First-principles data

Formula; Symmetry; Case; Method; Computed band gap Eg [eV]
orthorhombic SnGe4S5; Immm; on the lattice of SnGe4Se5; HSE06 hybrid DFT; 0.36
monoclinic TiPtNi2Si4; Pm; -3% uniaxial strain along [001]; r2SCAN meta-GGA; 0.00
orthorhombic Ge3Pb5; Fmm2; -; vdW-DF3-opt1; 0.00
Pt3Pb3Se5Te; P3m1; -; DFT (PBEsol); 0.00